Calculated properties

According to HSE03, ordered Hf0.25Zr0.75O2 (#12) has a calculated smallest direct gap of 4.963 eV.